Computed values

When the (11-20) facet of BIr in P-6m2 (7.5 Å slab) is calculated with hybrid DFT (HSE06), the computed band gap is 0.0 eV. We ran DFT (r2SCAN) on the (100) surface of TiMo in Pmmn (4.4 Å film) and found that its computed band gap is 0.0 eV. We ran vdW-DF3-opt2 on the (0001) facet of Au2In2Sn in P-3m1 (12.8 Å slab) and found that its computed band gap is 0.0 eV. We ran DFT-PBEsol on the (001) facet of RhSn4 in I41/acd (17.4 Å slab) and found that its computed band gap is 0.0 eV. We ran HSEsol+SOC on the (110) facet of GaMgRu in I4mm (13.5 Å slab) and found that its computed band gap is 0.0 eV. We ran optPBE-vdW on the (110) surface of Mg2Y3Au2AgIn in Amm2 (7.7 Å film) and found that its computed band gap is 0.0 eV. We ran DFT (r2SCAN) on Ba2BiI in R-3m and found that its computed band gap is 1.2 eV. We ran DFT-PBEsol on Mo2NbTa2VW2 in Cmcm and found that its computed band gap is 0.0 eV. When the (001) facet of Cs3FH2 in Immm (13.0 Å slab) is calculated with HISS+SOC, the computed band gap is 3.3 eV. When the (110) surface of MgScZr2 in Pmm2 (10.3 Å film) is calculated with HISS, the computed band gap is 0.0 eV. We ran hybrid DFT (HSE06) on the (100) facet of B11 AuTi (9.9 Å slab) and found that its computed band gap is 0.0 eV. We ran r²SCAN+SOC on the (110) facet of Ba3N2OZn in P4/mmm (5.7 Å slab) and found that its computed band gap is 0.9 eV. When the (0001) facet of BMg3N3 in P63/m (11.2 Å slab) is calculated with sX-LDA, the computed band gap is 2.6 eV. We ran hybrid DFT (HSE06) on the (0001) facet of Ag2Ca4Ga in R-3m (8.3 Å slab) and found that its computed band gap is 0.0 eV. We ran DFT (r2SCAN) on the (010) surface of MgMnZn6 in Amm2 (4.1 Å film) and found that its computed band gap is 0.0 eV. When the (100) facet of Nb2S in P4/nmm (8.3 Å slab) is calculated with MVS, the computed band gap is 0.0 eV. When a nanosheet of CuNb2Se6 in C2/m (2-layer-thick film) is calculated with HSE06+D3(BJ), the computed band gap is 0.0 eV. We ran DFT-PBEsol on the (100) facet of BCo2GeY in I4mm (7.4 Å slab) and found that its computed band gap is 0.0 eV. We ran DFT-PBEsol on Co12Ni3Pd in P-6m2 and found that its computed band gap is 0.0 eV. We ran hybrid DFT (HSE06) on the (010) facet of Ga5Rh6Sc in Cmmm (19.2 Å slab) and found that its computed band gap is 0.0 eV. When Ba2Ir2AlIn7 in P2/m is calculated with HISS, the computed band gap is 0.0 eV. We ran HSE12s+SOC on Ca3CuPd in P21/m and found that its computed band gap is 0.0 eV. When the (010) surface of Ti5MoC6 in C2/m (9.1 Å film) is calculated with DFT (r2SCAN), the computed band gap is 0.0 eV. We ran rVV10+SOC on GeTe3Ti in R-3 and found that its computed band gap is 0.0 eV.